Simulation summary

the reaction [CH3][N]1[Si]2[N]([CH3])[C]12[CH3]* → cyclo[C(CH3)(NCH3)N(CH3)Si]* on Ni(111) by r2SCAN+rVV10//rev-vdW-DF2 (remark: not checked against measurements; a bond is so stretched that an adsorbate may be little more than its pieces) → energy change of the surface reaction, each species adsorbed on its own 0.64 eV
single Br atom on free-standing single-layer 1H-MoS2 with a monovacancy in the upper S plane, site reached on approach from above by r2SCAN+rVV10 → harmonic frequency of the adsorbate's highest mode (frozen substrate) 167 cm-1, 2nd highest harmonic vibrational frequency of the guest (sheet fixed) 162 cm-1, wavenumber of the guest's 3rd highest vibration in the harmonic approximation (sheet immobilized) 121 cm-1
3C-GaP, substitutional Tc impurity at the Ga site, charge -1, spin 1/2, about C3v symmetry, nucleus: Tc with 4 P at 2.29 to 2.33 Å, part of the defect and with the most spin by DD-PBE0 on HSE06 geometries (remark: transition-metal guests' couplings missed their lab check; the orbital term is left out, and may be large) → A_iso(⁹⁹Tc) -92.3 MHz, technetium-99 anisotropic hyperfine coupling b (A∥ = a + 2b) 100 MHz
reaction AlH(EtCp)* → Al(EtCp)* + H* on Al-terminated Ni2Al3(10-11) by RPBE//rev-vdW-DF2 (remark: this method puts whole depositions too far uphill) → energy change of the surface reaction, each species adsorbed on its own -0.32 eV